formula & system & method & remark & result \\
\hline
Al solute at the Σ9 (114)[11̄0] STGB in bcc W & substitutional at W site, 1.17 solute atoms/nm² & r2SCAN + Landauer transport & this method missed its lab check on pure metals' clean boundaries; the functionals differ widely on the added resistance; may not be converged & RA_doped − RA_clean 0.030 fΩ m²; RA product 1.36 fΩ m²; average probability of electron reflection 54.2 %; conductance per area from the Landauer formula 0.3988 ×10¹⁵ S/m² \\
Ga at an Ti site in a-Ti₄₇N₃₃O₂₀ & site-averaged & r²SCAN & not checked against measurements; a learned potential made the glass; some hops don't start from their lowest state; only 2 sites gave a value; sites were chosen for an easy hop of the host's atom & defect-pair binding energy with a neighbouring V_Ti (positive: attractive, negative: repulsive) 0.15 eV; migration energy for exchange with a neighbouring Ti vacancy 0.26 eV; activation energy offset from titanium self-diffusion by vacancy hopping (migration energy difference minus vacancy binding energy) -0.82 eV \\
a-GaZnO (Ga:Zn = 1:5) & Zn atom (bonded to 4 O; 2.93 Å from the defect) at interstitial H (charge -1; as a hydroxyl; nearest metals Zn at 2.5 Å, Zn at 2.5 Å, Zn at 2.8 Å, Zn at 2.9 Å and Ga at 3.0 Å) & r²SCAN & such values missed their lab check; a learned potential made the glass; metals trap two of the electrons, and in HSE06 such forms are almost never as stable as charge +1; includes a lasting rearrangement of the glass & zinc-67 quadrupolar coupling C_Q 12.2 MHz; η (EFG) 0.83 \\
amorphous indium gallium zinc oxide with an atomic ratio of In:Ga:Zn = 3:2:1 & O atom (bonded to 2 Ga; 2.87 Å from the defect) at an O vacancy holding one H (charge -1; as H on metal; the missing O was bonded to 2 In, 1 Ga and 1 Zn; nearest metals Ga at 2.1 Å, In at 2.1 Å, Zn at 2.5 Å, In at 2.5 Å and In at 3.6 Å) & HSE06 on r2SCAN geometries & such values missed their lab check; a learned potential made the glass; metals trap two of the electrons, and in HSE06 such forms are almost never as stable as charge +1; includes a lasting rearrangement of the glass & ¹⁷O NMR quadrupolar coupling parameter C_Q 4.85 MHz \\
α-cristobalite SiO2(101) with 4.9 single silanols per nm² & band of the Si-O stretch of OH bonded to Si (mixed with the motion of the slab's own bonds; bend of OH bonded to Si; the higher in wavenumber of 2 such; one mode per cell) at the reacting site before the step B-O-H* + Hf(NMe2)4 → B-O-Hf(NMe2)3* + HNMe2 (earlier: BCl3 binds at O-H and loses Cl as HCl, then H2O replaces the grafted group's Cl with OH, releasing HCl (twice)), 1.6 nm² cell & PBEsol & not checked against measurements; rough, from few k-points & sum of the two in-plane components of the infrared intensity per cell 100 km/mol \\
reaction Ru(EtCp)2* → Ru(EtCp)* + (EtCp)* on Al-terminated RuAl(100) precovered with 14.9 Al per nm² & A = 1.61 nm² & RPBE//rev-vdW-DF2 & the barrier may be too high, as the path starts above the reactants' lowest state; the layer is metastable; the path may rise further; only an estimate, as no saddle converged & Ea,app (from the gas-phase reactant) 2.92 eV \\
clean Ag(111) & Mo atom (in ClMoO2; bonded to 2 O and Cl, and to Ag of the surface) of the adsorbed product of the step MoO2Cl2 → MoO2Cl* + Cl*, at a coverage of 0.87/nm² & PBEsol ΔSCF on r2SCAN+rVV10 geometries & its lab check passed, but had no case like this; its calibration, in a metal, may not carry over; the product may have lower forms; less sure for a transition metal in a compound & Mo 3d5/2 core-level binding energy relative to EF (calibrated against one experimental peak) 229.50 eV \\
clean NiSi(010) surface (indexed in Pnma with b as the shortest axis) & C atom (bonded to 2 H and 2 C; one of 2 alike) of intact adsorbed BuSH, at a coverage of 0.89/nm² & PBEsol ΔSCF on r2SCAN+rVV10 geometries & not checked against measurements; the thin slab distorts; the surface is metastable, as it has a lower form; at best metastable, as a reacted form is lower; the hole is probably overscreened in this small cell & core-level C 1s binding-energy shift (relative to C bonded to 2 H and 2 C in gaseous BuSH, the lower in binding energy of 2 such, after adding the adsorbate-free surface's work function) -0.95 eV \\